Ca2VO4 in Pbam by r²SCAN+U → unsigned quadrupole coupling constant (QCC) of V 2.50 MHz, highest V NQR frequency 0.520 MHz
Na$_{5}$Am$_{3}$O$_{8}$ in R$\bar{3}$m, rhombohedral by DFT (r2SCAN) → DOS at E$_{F}$ with SOC 0.43 per eV per atom
Zr$_{4}$NiIr in I422, tetragonal by DFT (r2SCAN) → DOS at E$_{F}$ with SOC 1.20 per eV per atom, E$_{coh}$ (SOC) 6.07 eV per atom
MgIr$_{7}$ in Fm$\bar{3}$m, cubic by DFT (r2SCAN) → Ir 5d contribution to N(E$_{F}$) in states per eV per Ir atom 0.78